First-principles data

r²SCAN gives Sc-doped Cu Σ5 (310)[001] symmetric tilt grain boundary (fcc) (substitutional at the most compressed Cu site, one solute per 0.81 nm²) (remark: this method missed its lab check) a segregation energy relative to a substitutional site in bulk Cu (negative = favorable segregation) of 0.16 eV.